Calculated properties

We ran the study of doping limits (r2SCAN+rVV10, against HSE06's band edges) on Sn4TeSe7 (space group R3m) and found that its n-type doping limit below the conduction band minimum is -1.19 eV. When ZrAsP (space group Pnma, No. 62) is calculated with r2SCAN meta-GGA, the bulk elastic modulus is 124 GPa.